Computed values

At the r²SCAN+rVV10 level, initially clean monoclinic HfO2(-111) with 3.1 HBr per nm² adsorbed (periodic surface cell, 1.31 nm² in area) (remark: a rebuilt layer, which a real surface needn't reach) shows a vacuum level shift relative to the unmodified surface, referenced to the electrostatic potential deep in the slab of 0.43 eV.
At the DFT-PBEsol level, brittle cleavage along a (110) sheet of Ge solutes occupying Fe lattice sites in Fe [#229] (4.55 Ge atoms/nm² (1 per 4 primitive surface cells), charge-neutral supercell, cleaved between atomic layers 1.97 Å apart) (remark: not checked against measurements) shows a Griffith work of fracture after relaxation (both fracture surfaces together) of 4.91 J/m2.
At the DFT (LDA) level, cation-codoped polar orthorhombic ZrO2 containing Sr (6.25% of cation sites) and Mo (6.25% of cation sites) (σ = 0, Zr28Sr2Mo2O64 SQS (one configuration), monodomain, direction 1 = longest axis, direction 3 = +P defined from the fluorite structure) (remark: not checked against measurements) shows a C44 of 76 GPa, a C55 of 77 GPa and a C66 of 112 GPa.
According to CCSD(T)//PBE0-D3(BJ), the gas-phase reaction InH2I → InHI + H (remark: not checked against measurements) has a reaction enthalpy for bond cleavage at 298 K of 285.8 kJ mol⁻¹.
At the r²SCAN+rVV10 level, an F atom (bonded to C, and to Al of the surface) of intact adsorbed CH2F2 on amorphous Al2O3 with a surface OH density of 7.2 nm⁻² (surface coverage 0.90 nm⁻²) (remark: one small patch, and a learned potential made the glass; the surface is metastable, as it has a lower form) shows a F–C bond length of 1.41 Å, an adsorbate–surface F–Al bond length of 2.16 Å and a height along the surface normal, measured from the adsorbate-free slab's topmost heavy atom of 0.0 Å.
According to DFT-r2SCAN, substitutional tin on the molybdenum site in MoSi2 [#139] (remark: not checked against measurements; may not be converged with the cell's size) has a solution energy of Sn relative to bulk Sn and bulk Mo of 6.41 eV.
According to RPBE on r²SCAN geometries, the stacking fault in the (110) plane of WSi2 [#139] (fault vector 1/4[1-11], 3% tensile strain normal to the plane, including work against the constant stress) (remark: the same calculation in r2SCAN missed its lab check) has a fault energy per unit area of 511 mJ/m².
At the ωB97X-D3(BJ) level, gaseous Zr(OtBu)3 (name: tris(tert-butoxo)zirconium) shows a centre-to-ligand Zr–O distance of 1.931 Å and an O-Zr-O bond angle of 120 °.
According to HSE06 on r²SCAN+rVV10 geometries, polar orthorhombic (Pca21) HfO2 with Gd on 6.25% of the cation sites and Ta on 6.25% of the cation sites (stress-free, one quasi-random Hf28Gd2Ta2O64 cell, uniform polarization reversal with oxygen crossing the cation planes, through Pbcm) (remark: 4f levels left out) has a calculated band gap (at the transition state) of 5.27 eV.
At the DFT-r2SCAN level, O vacancy in amorphous In–Zn–O with a cation ratio In:Zn of 5:1 (174-atom supercell, sample 3) (remark: a learned potential made the glass; not checked against measurements) shows a mean ΔE over all O sites (local relaxation only, reference: most stable form found), charge +2 of 1.28 eV and a standard deviation of the energy among all O sites at charge state +2 after local relaxation only of 0.61 eV.
At the r²SCAN ΔSCF level, the hydrogen interstitial in HfSiO4 [#141] (charge +1, atom: Si with 4 O at 1.60 to 1.71 Å, 2.2 Å from the defect) (remark: such values missed their lab check; the frozen core may make Si's shifts 10 to 20% too large) shows a Si 2p core-level binding energy shift from the defect-free crystal of 0.89 eV, a Si 2p initial-state CLS vs. defect-free bulk of 0.85 eV and a screening contribution to the Si 2p binding-energy shift with respect to the pristine crystal of 0.04 eV.
At the r²SCAN molecular dynamics level, the recoil ejection of F from the surface of initially clean W(110) with 3.5 F atoms added per nm² (5.498 eV F recoil perpendicular to and away from the surface, outermost site, 2 F–W surface bonds, cell area 0.85 nm², 0 K, one run) shows a normal kinetic energy of the F atom at 7.44 fs of 4.48 eV, a normal kinetic energy of the F atom at 16.12 fs of 3.01 eV, a normal kinetic energy of the F atom at 24.89 fs of 2.07 eV, a normal kinetic energy of the F atom at 37.8 fs of 1.33 eV, a normal kinetic energy of the F atom at 53.1 fs of 1.06 eV and a normal kinetic energy of the F atom at 67.26 fs of 0.91 eV.
At the r²SCAN on r²SCAN+rVV10 geometries level, the reaction Si-H + H2S → Si-SH + H2 of one molecule with one Si-H bond in amorphous Si44N62H26 (a model of SiN:H at 20 at.% H concentration) (at one 1.47 Å Si–H bond selected for a low transition-state energy, attacked Si coordinated by 1 H and 3 N, leaving H by 1 Si) (remark: barely checked against measurements; the glass is a bond-switching model; other bonds change too; probably about 0.2 eV too low, to judge by coupled cluster on molecules) shows an energy of the transition state with respect to the separated reactants (free molecule and glass) of 1.69 eV and a transition-state energy above the molecule's lowest state beside the bond of 2.09 eV.
At the RPBE on r²SCAN geometries level, substitutional copper on the nitrogen site in Ti2N [#136] (chemical-potential range limited by precipitation of the pure elements or by vacancies forming spontaneously, without other compounds as competing phases) (remark: not checked against measurements) shows a dissolution energy of Cu from bulk Cu (Ti-rich) of 2.85 eV and a dissolution energy of Cu from bulk Cu (N-rich) of 6.40 eV.
According to LAK on r²SCAN geometries, an O atom (bonded to 4 In; 3.41 Å from the defect) at interstitial H (charge -1; as a hydroxyl; nearest metals Zn at 2.5 Å, In at 2.6 Å, In at 2.6 Å, In at 3.0 Å and In at 3.3 Å) in a-InGaZnO (In:Ga:Zn = 10:1:1) (remark: such values missed their lab check; a learned potential made the glass; it may ionize in a larger cell; metals trap two of the electrons, and in HSE06 such forms are almost never as stable as charge +1) has a C_Q (e²qQ/h) of ¹⁷O of -1.92 MHz.
According to harmonic transition-state theory on optB88-vdW//rev-vdW-DF2, SiH3N(C(CH3)(NCH3))(CH3)* → Me-amd* + SiH3* on the Co/Si-terminated CoSi(100) surface (Me-amd: N,N'-dimethylacetamidinate) (remark: the same calculation in rev-vdW-DF2 missed its lab check on barriers; it probably has a faster way to split; only an estimate, as no saddle converged) has a log10(k1/s⁻¹), forward step, T = 200 °C of 10.7, a log10(k1/s⁻¹), forward step, T = 300 °C of 11.0, a log10(k1/s⁻¹), forward step, T = 400 °C of 11.3, a log10 of the reverse reaction rate per site in s⁻¹ at unit coverages and 300 °C of 7.6 and a log10 of the reaction probability per incident gas molecule at 300 °C of 0.0.
At the LAK + Boltzmann transport with a constant relaxation time level, Chevrel phase Mo6LiS8 (after r2SCAN structural relaxation) (remark: the same calculation in r2SCAN missed its lab check on Hall coefficients for a constant mean free path) shows a weak-field ordinary Hall coefficient at 295 K with the magnetic field along the a axis of 1.99 ×10⁻¹⁰ m³/C, an ordinary Hall coefficient R0 in the low-field limit (T = 295 K, H ∥ c, negative for electrons) of 2.04 ×10⁻¹⁰ m³/C and an ordinary Hall effect (OHE) coefficient averaged over orientations at 295 K (weak field, negative for electrons) of 2.00 ×10⁻¹⁰ m³/C.
At the r²SCAN + transition-state theory with a kT/h prefactor level, HfSiO4/Si(001) interface with a nearby oxygen vacancy (0.4 Å into the amorphous HfSiO4 from interface 1, the upper (001) face of Si against HfSiO4, total charge +1, reaction: H in the O vacancy → the vacancy + H on a nearby anion) (remark: one path at one site in one model; the products have a lower arrangement; not checked against measurements) shows a log10(k_rev/s⁻¹) with zero-point energy correction at 125 °C of 10.4 and a log10(k_rev/s⁻¹) with zero-point energy correction at 400 °C of 11.6.
At the RPBE//r²SCAN+rVV10 level, the reaction GeCl2(g) → GeCl2* (addition to dangling bonds; the Ge atom bridges the two sites) at two neighbouring atoms of a step's edge (bare Si and bare Si) on otherwise H-saturated Si(001)(2×1) containing SB steps without rebonding (slab model with a 4.73 nm² lateral cell) (remark: not checked against measurements) shows an E(product) − E(separated reactants) of -0.82 eV.
According to DFT-PBEsol, substitutional hafnium on the silicon site in NiSi [#62] (remark: not checked against measurements) has a defect formation energy relative to the lowest-energy Hf site at the Ni-rich limit where a native defect becomes spontaneous of 0.00 eV, a defect formation energy relative to the lowest-energy Hf site at the Si-rich limit where a native defect becomes spontaneous of 1.35 eV and a formation energy relative to the most stable Hf site, at the midpoint of the chemical potential range of 0.00 eV.
At the r²SCAN+rVV10 level, t-phase ZrO2 (P42/nmc) with 6.25% Ga (cation-site basis) and 1.56% compensating O vacancies (O-site basis) (polar-phase (111) in-plane lattice, ε∥ = -1%, this phase in its lowest-energy epitaxial orientation, single quasirandom Zr30Ga2O63 supercell) (remark: this method missed its lab check; functionals disagree widely) shows a mean static relative permittivity at constant strain of 43.5, a static εzz at fixed strain, z along the film normal and the fourfold axis at about 55° to z of 52.8, an ε_min^S (static, smallest principal value) of 19.0, an intermediate principal static κ at fixed strain of 43.1 and a highest principal component of the static clamped-strain permittivity of 68.4.
According to DFT-r2SCAN, an In atom (bonded to 5 O; 3.54 Å from the defect) at an O vacancy (charge +2; the missing O was bonded to 4 In; nearest metals In at 2.3 Å, In at 2.3 Å, In at 2.5 Å, In at 3.0 Å and In at 3.2 Å) in amorphous ternary oxide containing indium and gallium in a mole ratio of 3 to 1 (remark: such values missed their lab check, which had only other elements; a learned potential made the glass; includes a lasting rearrangement of the glass) has a ¹¹⁵In quadrupole coupling C_Q (eQV_zz/h) of 166 MHz and an asymmetry parameter of the nuclear quadrupole interaction of 0.80.
At the harmonic transition-state theory on rev-vdW-DF2 level, the step from cyclo[CH(O)CH2CH2CHCHCH2CH2CH]* and O* (initial state) to cyclo[CCH(O)CH2CH2CHCHCH2CH2]* and OH* (final state) on the Ir(111) facet (remark: this method missed its lab check on barriers) shows a log10 of the forward rate constant in s⁻¹ at 200 °C, per site at unit coverages of 2.7, a log10 of the forward rate constant in s⁻¹ at 300 °C, per site at unit coverages of 4.6, a log10 of the forward rate constant in s⁻¹ at 400 °C, per site at unit coverages of 6.0 and a log10 of the reverse reaction rate per site in s⁻¹ at unit coverages and 300 °C of 2.1.
According to one-shot HSE06 on r²SCAN+rVV10 orbitals and geometries, a substrate-free ZrO2 film 12 cation layers thick, cut parallel to the (011) plane of the antipolar Pbca crystal (indices in the a, b, c = 10.1, 5.3, 5.1 Å setting, adsorbate-free) (remark: not checked against measurements; the k-mesh can miss a band edge) has a χ (bulk CBM, two-surface average) of 2.02 eV.